Calculated properties

Calculations on a zirconium–lanthanum defect pair (Zr_Hf–La_Hf) in ferroelectric orthorhombic HfO₂ (charge 0, spin 1/2, about C1 symmetry, nucleus: Hf with 7 O at 2.02 to 2.25 Å, 2.1 Å from the atom with the most spin) with DFT-HSE06 (remark: a lower, rearranged state exists; the electron may be partly the host's own; the isotropic part lacks core polarization) yield an A_iso(¹⁷⁷Hf) of -25.2 MHz and a ¹⁷⁷Hf anisotropic hyperfine parameter b (A∥ = a + 2b) of -0.88 MHz.